First-principles data

r²SCAN gives rhombohedral PdRh2Sc4Sn [R-3m] a bare plasma frequency ωpl of 3.64 eV, a Fermi-surface rms average of vF of 4.19 ×10⁵ m/s, a figure of merit ρ0λ of 17.2 ×10⁻¹⁶ Ω m², a lowest plasma frequency ωp of 3.37 eV, a maximum plasma energy ħω_p of 3.77 eV and a figure of merit ρλ along the optimal transport axis of 15.9 ×10⁻¹⁶ Ω m².
r²SCAN gives monoclinic Pt5RhZn6 [P2/m] a bare plasma frequency ωpl of 6.71 eV, a Fermi-surface rms average of vF of 10.0 ×10⁵ m/s, a figure of merit ρ0λ of 11.4 ×10⁻¹⁶ Ω m², a lowest plasma frequency ωp of 5.86 eV, a maximum plasma energy ħω_p of 8.01 eV and a figure of merit ρλ along the optimal transport axis of 8.23 ×10⁻¹⁶ Ω m².
r²SCAN predicts that orthorhombic Ga4IrNiY2 [Amm2] has a bare plasma frequency ωpl of 3.92 eV, a Fermi-surface rms average of vF of 4.82 ×10⁵ m/s, a figure of merit ρ0λ of 16.3 ×10⁻¹⁶ Ω m², a lowest plasma frequency ωp of 2.93 eV, a maximum plasma energy ħω_p of 4.95 eV and a figure of merit ρλ along the optimal transport axis of 10.4 ×10⁻¹⁶ Ω m².
r²SCAN predicts that orthorhombic MoTi [Pmmn] has a bare plasma frequency ωpl of 4.74 eV, a Fermi-surface rms average of vF of 3.82 ×10⁵ m/s, a figure of merit ρ0λ of 9.09 ×10⁻¹⁶ Ω m², a lowest plasma frequency ωp of 2.80 eV, a maximum plasma energy ħω_p of 5.74 eV and a figure of merit ρλ along the optimal transport axis of 5.98 ×10⁻¹⁶ Ω m².
r²SCAN gives orthorhombic Al6Ni5Pd [Cmmm] a bare plasma frequency ωpl of 6.61 eV, a Fermi-surface rms average of vF of 7.33 ×10⁵ m/s, a figure of merit ρ0λ of 8.51 ×10⁻¹⁶ Ω m², a lowest plasma frequency ωp of 6.56 eV, a maximum plasma energy ħω_p of 6.69 eV and a figure of merit ρλ along the optimal transport axis of 8.40 ×10⁻¹⁶ Ω m².
r²SCAN predicts that Ni7As2Te [I4/mmm] has a bare plasma frequency ωpl of 4.21 eV, a Fermi-surface rms average of vF of 3.72 ×10⁵ m/s, a figure of merit ρ0λ of 10.7 ×10⁻¹⁶ Ω m², a lowest plasma frequency ωp of 1.95 eV, a maximum plasma energy ħω_p of 4.97 eV and a figure of merit ρλ along the optimal transport axis of 7.76 ×10⁻¹⁶ Ω m².
r²SCAN gives tetragonal Nb5P4Pd4 [I4/m] a bare plasma frequency ωpl of 2.59 eV, a Fermi-surface rms average of vF of 3.07 ×10⁵ m/s, a figure of merit ρ0λ of 23.9 ×10⁻¹⁶ Ω m², a lowest plasma frequency ωp of 2.55 eV, a maximum plasma energy ħω_p of 2.67 eV and a figure of merit ρλ along the optimal transport axis of 22.9 ×10⁻¹⁶ Ω m².
r²SCAN predicts that Y6Ni2Pt [Immm] has a bare plasma frequency ωpl of 1.58 eV, a Fermi-surface rms average of vF of 1.76 ×10⁵ m/s, a figure of merit ρ0λ of 38.3 ×10⁻¹⁶ Ω m², a lowest plasma frequency ωp of 1.26 eV, a maximum plasma energy ħω_p of 1.85 eV and a figure of merit ρλ along the optimal transport axis of 28.5 ×10⁻¹⁶ Ω m².
r²SCAN gives tetragonal AuBa2CIr [P4/mmm] a bare plasma frequency ωpl of 4.09 eV, a Fermi-surface rms average of vF of 5.82 ×10⁵ m/s, a figure of merit ρ0λ of 18.7 ×10⁻¹⁶ Ω m², a lowest plasma frequency ωp of 2.70 eV, a maximum plasma energy ħω_p of 5.97 eV and a figure of merit ρλ along the optimal transport axis of 9.46 ×10⁻¹⁶ Ω m².
r²SCAN predicts that orthorhombic Al3Au2HfNiZr2 [Amm2] has a bare plasma frequency ωpl of 2.39 eV, a Fermi-surface rms average of vF of 3.36 ×10⁵ m/s, a figure of merit ρ0λ of 30.3 ×10⁻¹⁶ Ω m², a lowest plasma frequency ωp of 1.56 eV, a maximum plasma energy ħω_p of 3.38 eV and a figure of merit ρλ along the optimal transport axis of 16.1 ×10⁻¹⁶ Ω m².
r²SCAN gives tetragonal ordered Hf0.5Zr1.5Zn [P4/mmm] a bare plasma frequency ωpl of 3.29 eV, a Fermi-surface rms average of vF of 3.28 ×10⁵ m/s, a figure of merit ρ0λ of 16.2 ×10⁻¹⁶ Ω m², a lowest plasma frequency ωp of 1.76 eV, a maximum plasma energy ħω_p of 3.83 eV and a figure of merit ρλ along the optimal transport axis of 12.4 ×10⁻¹⁶ Ω m².
r²SCAN predicts that monoclinic Ag3SnSr3 [C2/m] has a bare plasma frequency ωpl of 2.57 eV, a Fermi-surface rms average of vF of 4.28 ×10⁵ m/s, a figure of merit ρ0λ of 34.3 ×10⁻¹⁶ Ω m², a lowest plasma frequency ωp of 1.36 eV, a maximum plasma energy ħω_p of 3.20 eV and a figure of merit ρλ along the optimal transport axis of 22.5 ×10⁻¹⁶ Ω m².